First-principles data

Formula, Symmetry, Case, Functional, Remark, Result
wurtzite aluminium nitride, -, "scandium substitutional on aluminum complexed with a missing nitrogen atom (ScAl–VN), charge -1, spin 1, about Cs symmetry, nucleus: N with 4 Al at 1.90 to 1.93 Å, 2.95 Å from the atom with the most spin", DD-PBE0 on HSE06 geometries, -, isotropic ¹⁴N hyperfine coupling a 12.3 MHz; axial ¹⁴N hyperfine coupling b (A∥ = a + 2b) 1.09 MHz; quadrupole coupling eQVzz/h of ¹⁴N 0.33 MHz; net spin on the atom (in its Voronoi cell) 0.058 electrons
HCOOH* → HCO* + OH* on rhodium(211) with a preadsorbed acac layer of 1.7 acac per nm², -, "1.78 nm² cell, acac: acetylacetonate", RPBE//rev-vdW-DF2, -, activation barrier from the adsorbed reactant 0.66 eV; reverse activation barrier from the separately adsorbed products 1.17 eV
α-Al2O3, R-3c, "Zr on Al's site next to Zr on Al's site, charge -1, spin 1/2, about Ci symmetry, nucleus: Zr with 6 O at 2.07 to 2.23 Å, part of the defect and with the most spin, mean of 2 alike", r2SCAN on HSE06 geometries, "not checked against measurements; the sign means little, as η is near 1", quadrupole coupling eQVzz/h of ⁹¹Zr 27.3 MHz
"otherwise clean GaP(001)-2×4, mixed-dimer model", -, "reaction AsH2C(CH3)3(g) + Cl* → AsHC(CH3)3* + HCl(g) (exchange with a surface group; the molecule's H atom bonds to the surface group's Cl atom, and the rest of the molecule stays on the surface) at a surface Ga atom, a neighbouring P bears H, 2.36 nm² cell", HSE06-D3(BJ)//r2SCAN+rVV10, "its k-points omit Γ, so the gap may be too wide", "calculated gap of the thin slab with its surface states (before the step) 1.93 eV; highest occupied level of the slab (before the step, relative to vacuum) -5.40 eV; lowest unoccupied level of the slab (before the step, relative to vacuum) -3.47 eV; calculated gap of the thin slab with its surface states (at the transition state) 1.83 eV; calculated gap of the thin slab with its surface states (after the step, with any gaseous product gone) 1.82 eV; highest occupied level of the slab (after the step, with any gaseous product gone, relative to vacuum) -4.96 eV"
the reaction HCOOH* → COOH* + H* on Ru(0001) precovered with 2.9 tmm per nm², -, "1.02 nm² cell, tmm: trimethylenemethane", RPBE//rev-vdW-DF2, "the barrier may be far too high, as the top wasn't joined to the reactant; any barrier to entering the layer is left out; no saddle, as the path falls straight to the products", energy of the proposed path's top relative to the gas-phase reactant 1.42 eV
hafnon (hafnium(IV) silicate), -, "phosphorus substitutional on silicon complexed with an yttrium substitutional on hafnium (PSi–YHf), charge +1, spin 1/2, about Cs symmetry, nucleus: O with 1 Si at 1.59 Å, 1 Hf at 2.12 Å and 1 Y at 2.35 Å, 2.52 Å from the atom with the most spin", r2SCAN on HSE06 geometries, in a test radical the isotropic part was over 25% off the all-electron value, isotropic ¹⁷O hyperfine coupling a -3.29 MHz; axial ¹⁷O hyperfine coupling b (A∥ = a + 2b) -6.54 MHz
solid Os2(C5H4Me)2(CO)4, -, "molecular crystal, space group P21/c, 2 formula units per primitive cell, hypothetical packing copied from the Ru analogue", rev-vdW-DF2, -, density 2.857 g/cm³; lattice constant along the unique axis 11.875 Å; lowest optical phonon wavenumber at Γ 16 cm-1
reaction Al(N(CH3)2)2(iPr-amd)* → Al(N(CH3)2)(iPr-amd)* + N(CH3)2* on Al-terminated NiAl(100), -, "iPr-amd: N,N'-diisopropylacetamidinate", r2SCAN+rVV10//rev-vdW-DF2, this method puts whole depositions too far uphill, reaction energy (each species adsorbed separately) -0.54 eV
intergranular palladium diffusion along the Σ3(111)[1-10] symmetrical tilt boundary in fcc copper, -, -, RPBE, the same calculation in r2SCAN missed its lab check, "activation energy including any defect formation (along [1-10]) 1.77 eV; activation energy including any defect formation (along [11-2]) 1.77 eV; activation energy in the easiest direction minus the bulk's -0.06 eV; activation energy in the easiest direction minus the bulk's, plus the segregation energy -0.05 eV"
"Zr(NEtMe)4 adsorbed on GaN(0001), with NH2 on three in four of the top Ga atoms and NH3 on the rest", -, "coverage 0.95 per nm², intact", r2SCAN+rVV10, not checked against measurements; the slab has an unscreened polarization field, adsorption energy (negative if bound) -0.95 eV
amorphous In-Ga-Zn oxide (In:Ga:Zn = 4:1:1), -, "O atom (neighbours In at 2.02 Å (which has 5 O), In at 2.13 Å (5 O), In at 2.15 Å (5 O); 3.08 Å from the defect) at interstitial H (charge -1; as H on metal; nearest metals Zn at 1.8 Å, In at 1.8 Å, Zn at 3.2 Å, Ga at 3.4 Å and Ga at 3.7 Å)", LAK ΔSCF on r2SCAN geometries, "not checked against measurements; a learned potential made the glass; usually not the lowest form at this charge; includes a lasting rearrangement of the glass; without the cell's charged background, about 0.2 eV higher per unit of positive charge", core-level O 1s binding-energy shift (relative to its element's mean in the defect-free film) -0.57 eV
the gas-phase silylation Rh(acac)(cod) + SiH2Cl2 → Rh(SiHCl2)(cod) + Hacac, -, "Hacac: acetylacetone (enol), acac: acetylacetonate, cod: 1,5-cyclooctadiene", transition-state theory with Eckart tunneling on r2SCAN-D4//ωB97X-D3(BJ), not checked against measurements, "log10 of the rate constant in cm³ molecule⁻¹ s⁻¹ (100 °C, high-pressure limit) -22.7; log10 of the rate constant in cm³ molecule⁻¹ s⁻¹ (200 °C, high-pressure limit) -21.0; log10 of the rate constant in cm³ molecule⁻¹ s⁻¹ (300 °C, high-pressure limit) -19.9; log10 of the rate constant in cm³ molecule⁻¹ s⁻¹ (400 °C, high-pressure limit) -19.1"